Simulation summary

According to DFT (r2SCAN), ordered Mg0.25Zn0.25Cd0.5Se (space group #8) has a me* of 0.14 mₑ. According to hybrid DFT (HSE06), CuScSi2O6 (space group #155) (remark: without LO-TO splitting) has a highest optical phonon frequency at Γ of 883 cm-1.